compound & space group & functional & result \\
\hline
La1 P1 S3 Th1 & Pc & r²SCAN & density ρ 5.99 g/cm3; atomization energy per atom 5.66 eV/atom \\
Eu2BeGe3 & P6/mmm & r²SCAN & density ρ 6.88 g/cm3; atomization energy per atom 3.92 eV/atom; density of states at the Fermi energy 0.42 per eV per atom \\